Within WC, Rh₄NiPdZn₆ [I4/mmm, no. 139] (remark: doubtful: it includes the strain energy of another functional's geometry) is found to have an energy relative to the composition-weighted average of Rh₂PdZn₃ and Rh₂NiZn₃ in their P4/mmm forms of 10.20 meV atom⁻¹.